DFT results

[rev-vdW-DF2//r2SCAN+rVV10] W(110) (clean surface), reaction W(CO)6 → W(CO)5* + CO* at a full inhibitor layer of aniline (bound by aniline → C6H6N* + ½ H2; 2.7 per nm²), less one molecule per cell,, 1.48 nm² supercell (remark: not checked against measurements; from a constrained structure, not a true saddle; the top may be a constrained point on the way into the layer): ΔE‡ relative to the separated reactants = -0.42 eV, ΔE_TS = E_TS(with inhibitor) − E_TS(without inhibitor), best site on each surface = 4.20 eV
[transition-state theory on rev-vdW-DF2//r2SCAN+rVV10] Cu(111) (clean surface), reaction HfCpCl3 → Hf(C5H5)Cl2* + Cl* (HfCpCl3 = trichloro(cyclopentadienyl)hafnium) at a full inhibitor layer of acetic acid (bound by AcOH → C2H3O2* + ½ H2; 6.7 per nm²), less one molecule per cell,, in-plane cell area 1.48 nm², pressure of the gas 10 Pa (remark: not checked against measurements; from a constrained structure, not a true saddle; the inhibitors move aside, over an unknown barrier; the top may be a constrained point on the way into the layer; with estimated vibrations): log10 k_r (reverse reaction, k_r in s⁻¹) at 250 °C = 12.4, log10(r_fwd / s⁻¹) per site at 250 °C, reverse reaction neglected = 3.1
[rev-vdW-DF2//r2SCAN+rVV10] amorphous SiO2 with 4.1 OH per nm², reaction O-H* + Ru(tmm)(CO)3 → O-Ru(CO)3(tmm·H)* (Ru(tmm)(CO)3 = tricarbonyl(trimethylenemethane)ruthenium) at a full inhibitor layer of phenol (bound by phenol + OH* → C6H5O* + H2O; 4.1 per nm²), less one molecule per cell,, 1.45 nm² cell (remark: not checked against measurements; one patch of a glass that a learned potential made; the slab has a lower form): ΔE, separated reactants → adsorbed products = 1.45 eV
[HSE06-D3(BJ)//r2SCAN+rVV10] amorphous HfO2 surface bearing 6.7 OH groups per nm², GaCl3 adsorbed on a full inhibitor layer of aniline (bound by aniline + OH* → C6H6N* + H2O; 4.2 per nm²), 1.19 nm² supercell (remark: not checked against measurements; one patch of a glass that a learned potential made): non-dissociative adsorption energy (negative if bound) = -1.14 eV
[transition-state theory on r2SCAN+rVV10] bare W-terminated WC(0001), MoO2Cl2 adsorbed, in-plane cell area 0.88 nm², pressure of the gas 10 Pa (remark: not checked against measurements; a bond of the adsorbed molecule is much longer than in the gas; a lower, reacted state exists; a structure isn't fully relaxed): log10 of the equilibrium fractional coverage of the molecular (non-dissociated) precursor state at 250 °C, ignoring its reactions = 0.0
[rev-vdW-DF2//r2SCAN+rVV10] amorphous Si3N4 with 4.3 NH2 and 4.3 NH per nm², carrying the product of N-H* + Ru(cymene)(chd) → N-Ru(cymene)(chd·H)*, reaction Ru(cymene)(chd·H)* + H2 → RuH(cymene)(chd·H)* + H* (with that H on an atom that held the fragment), 1.16 nm² supercell (remark: not checked against measurements; its edge-sharing tetrahedra may be unusually reactive; one patch of a glass that a learned potential made; the reference surface relaxed to a lower form; the slab has a lower form; the surface rearranged as it relaxed): ΔE, separated reactants → adsorbed products = 0.24 eV
[transition-state theory on r2SCAN+rVV10] bare TaN(100) (cubic, distorted), MoO2Cl2 adsorbed on a full inhibitor layer of acetic acid (bound by AcOH → C2H3O2* + ½ H2; 5.2 per nm²), less one molecule per cell,, in-plane cell area 1.54 nm², pressure of the gas 10 Pa (remark: not checked against measurements; its electronic state is in doubt; the ideal slab's distortion is peculiar to this cell; with estimated vibrations): log10 of the equilibrium fractional coverage of the molecular (non-dissociated) precursor state at 400 °C, ignoring its reactions = 0.0
[transition-state theory on rev-vdW-DF2//r2SCAN+rVV10] TiN(111) with θ(O) = 1 at the next N sites and θ(H) = 1/3 on top of the O, reaction C5H13O2Si* + H2 → C5H14O2Si + H* at a full inhibitor layer of trimethoxy(propyl)silane (bound by Si(nPr)(OMe)3 + H* → SiC5H13O2* + CH4O; 1.8 per nm²), in-plane cell area 1.62 nm², pressure of the gas 10 Pa (remark: r2SCAN+rVV10 missed its lab check on layers' densities and losses; a lower path may exist; with estimated vibrations): log10(net TOF / s⁻¹) at 150 °C, without competing reactions = -30.6, log10(net TOF / s⁻¹) at 250 °C, without competing reactions = -24.2, log10(net TOF / s⁻¹) at 350 °C, without competing reactions = -19.9, log10(net TOF / s⁻¹) at 450 °C, without competing reactions = -16.8